First-principles data

hybrid DFT (HSE06) predicts that BrCuSe3 (Pmna) has a compression modulus of 18 GPa.
LDA, Reuss's bound, as under hydrostatic pressure gives CsTi3Bi5 (P6/mmm) a compression modulus of 25 GPa.